First-principles data

At the r2SCAN+rVV10 level, monoclinic U3Tl2Te6 (C2/m, #12) shows a shortest U–Te bond length of 3.11 Å and a shortest Tl–Te bond length of 3.42 Å.
According to DFT-r2SCAN, tetragonal In4Ag4Ba (P42/nmc, #137) has a first-neighbor distance r(Ag–Ag) of 2.78 Å, a shortest Ag–In bond length of 2.80 Å and a shortest Ba–Ag bond length of 3.64 Å.
According to DFT-r2SCAN, rhombohedral Mn3Y3S8 (R-3m, #166) has a shortest Mn–S bond length of 2.40 Å and a shortest Y–S bond length of 2.69 Å.
According to DFT-r2SCAN, orthorhombic Pt2U (Cmcm, #63) has a first-neighbor distance r(Pt–Pt) of 2.85 Å and a shortest U–Pt bond length of 2.85 Å.
According to DFT-r2SCAN, LaV2Ge2 (I4/mmm) has a shortest V–Ge bond length of 2.57 Å and a shortest La–Ge bond length of 3.18 Å.
According to DFT-r2SCAN, Mg2Co5GeB2 (P4/mbm) has a shortest Co–B bond length of 2.02 Å, a shortest Co–Ge bond length of 2.43 Å and a shortest Mg–B bond length of 2.49 Å.
At the DFT-r2SCAN level, V4InGaN2 (P-6m2) shows a shortest V–N bond length of 2.00 Å, a shortest V–Ga bond length of 2.70 Å and a shortest V–In bond length of 2.92 Å.
At the DFT-r2SCAN level, tetragonal Ir6MnMo (P4/mmm, #123) shows a first-neighbor distance r(Ir–Ir) of 2.70 Å, a shortest Mo–Ir bond length of 2.71 Å and a shortest Mn–Ir bond length of 2.72 Å.
According to r2SCAN+rVV10, RbZnCl3 (Cmc21) has a shortest Zn–Cl bond length of 2.22 Å and a shortest Rb–Cl bond length of 3.39 Å.
At the DFT-r2SCAN level, monoclinic Bi2IrCa8 (C2/m, #12) shows a shortest Ca–Ir bond length of 2.90 Å and a shortest Ca–Bi bond length of 3.28 Å.
At the DFT-r2SCAN level, monoclinic Pd6RhMn (C2/m, #12) shows a shortest Mn–Pd bond length of 2.74 Å, a first-neighbor distance r(Pd–Pd) of 2.75 Å and a shortest Rh–Pd bond length of 2.75 Å.
At the r2SCAN+rVV10 level, trigonal CaKSbCl6 (P312, #149) shows a shortest Sb–Cl bond length of 2.66 Å, a shortest Ca–Cl bond length of 2.73 Å and a shortest K–Cl bond length of 3.10 Å.
According to r2SCAN+rVV10, monoclinic C15H23NO (C2, #5) has a shortest H–O bond length of 0.97 Å, a shortest C–H bond length of 1.08 Å, a first-neighbor distance r(C–C) of 1.39 Å, a shortest C–N bond length of 1.45 Å and a shortest C–O bond length of 1.45 Å.
According to DFT-r2SCAN, orthorhombic Pt3ZrSc2 (Cmmm, #65) has a shortest Zr–Pt bond length of 2.85 Å and a shortest Sc–Pt bond length of 2.86 Å.
At the DFT-r2SCAN level, orthorhombic Rh2Ca2Ge (Fdd2, #43) shows a shortest Rh–Ge bond length of 2.40 Å and a shortest Ca–Rh bond length of 2.98 Å.
According to r2SCAN+rVV10, orthorhombic C4H2BrIN2 (Pnma, #62) has a shortest C–H bond length of 1.08 Å, a shortest C–N bond length of 1.32 Å, a first-neighbor distance r(C–C) of 1.39 Å, a shortest C–Br bond length of 1.88 Å and a shortest C–I bond length of 2.11 Å.
At the DFT-r2SCAN level, hexagonal InRh2Ba (P63/mmc, #194) shows a shortest Rh–In bond length of 2.69 Å and a shortest Ba–Rh bond length of 2.97 Å.
At the r2SCAN+U level, cubic MnCoAc2O6 (Fm-3m, #225) shows a shortest Mn–O bond length of 1.91 Å, a shortest Co–O bond length of 2.03 Å and a shortest Ac–O bond length of 2.79 Å.
According to DFT-r2SCAN, orthorhombic Cu9Sr3Si2 (Immm, #71) has a shortest Cu–Si bond length of 2.39 Å, a first-neighbor distance r(Cu–Cu) of 2.47 Å and a shortest Sr–Cu bond length of 2.97 Å.
According to DFT-r2SCAN, LaAgSi (P63/mmc) has a shortest Ag–Si bond length of 2.58 Å and a shortest La–Ag bond length of 3.30 Å.
According to DFT-r2SCAN, MgPt4Ga2Al (R-3m) has a shortest Pt–Al bond length of 2.44 Å, a shortest Pt–Ga bond length of 2.54 Å and a shortest Mg–Pt bond length of 2.81 Å.
At the DFT-r2SCAN level, cubic ZnCuMg6Ba2 (Fm-3m, #225) shows a shortest Mg–Cu bond length of 2.53 Å, a shortest Mg–Zn bond length of 2.65 Å and a shortest Ba–Mg bond length of 3.66 Å.
According to DFT-r2SCAN, MgRu3B4 (Cmcm) has a first-neighbor distance r(B–B) of 1.97 Å, a shortest Ru–B bond length of 2.15 Å and a shortest Mg–B bond length of 2.64 Å.
According to DFT-r2SCAN, Rh6Al2B (Fm-3m) has a shortest Rh–B bond length of 2.01 Å and a shortest Rh–Al bond length of 2.76 Å.
At the DFT-r2SCAN level, CdGeTeO6 (P-31c) shows a shortest Ge–O bond length of 1.90 Å, a shortest Te–O bond length of 1.93 Å and a shortest Cd–O bond length of 2.33 Å.
At the DFT-r2SCAN level, triclinic GaPOSe3 (P1, #1) shows a shortest P–O bond length of 1.55 Å, a shortest Ga–O bond length of 1.92 Å and a shortest P–Se bond length of 2.21 Å.
At the r2SCAN+rVV10 level, orthorhombic Pb5Cu2(CO3)(SO4)3(OH)6 (Pmn21, #31) shows a shortest H–O bond length of 0.97 Å, a shortest C–O bond length of 1.28 Å, a shortest S–O bond length of 1.48 Å, a shortest Cu–O bond length of 1.95 Å and a shortest Pb–O bond length of 2.36 Å.
According to DFT-r2SCAN, hexagonal Eu7H12Br2 (P-6, #174) has a shortest Eu–H bond length of 2.33 Å and a shortest Eu–Br bond length of 3.11 Å.
According to DFT-r2SCAN, CaRh3O4 (Pm-3n) has a shortest Rh–O bond length of 2.01 Å and a shortest Ca–O bond length of 2.46 Å.
At the DFT-r2SCAN level, rhombohedral Zr2CeN4 (R-3m, #166) shows a shortest Zr–N bond length of 2.11 Å and a shortest Ce–N bond length of 2.39 Å.
According to DFT-r2SCAN, monoclinic SnCo3Te5 (P2/m, #10) has a shortest Co–Te bond length of 2.49 Å and a shortest Co–Sn bond length of 2.61 Å.
At the r2SCAN+rVV10 level, monoclinic ZrU2K2Se6 (C2/m, #12) shows a shortest Zr–Se bond length of 2.74 Å, a shortest U–Se bond length of 2.91 Å and a shortest K–Se bond length of 3.25 Å.